First-principles data

We ran r2SCAN on Er4Rh7Sb6 (Im-3m) (remark: 4f levels left out) and found that its bandgap calculated with spin–orbit coupling (SOC) is 0.00 eV.
We ran r2SCAN on orthorhombic CaAcPH2 (Cmcm) and found that its m_e* along c is 0.25 m_0, its electron effective mass m_e* along the b direction is 0.47 m_0 and its electron effective mass along a is 0.47 m_0.
When orthorhombic YFe2Ga (Pmma) is calculated with r2SCAN, the bulk modulus is 89 GPa.
When monoclinic Rb2U2VSe6 (C2/m) is calculated with r2SCAN+rVV10, the 4p-projected electron count per Rb site in the occupied bands is 6.0, the Rb 4p-band center vs. E_F (occupied states) is -11.89 eV, the 6d-projected electron count per U site in the occupied bands is 2.4, the 5f-projected electron count per U site in the occupied bands is 2.9, the U 5f-band center vs. E_F (occupied states) is -1.02 eV and the 3d-projected electron count per V site in the occupied bands is 3.7.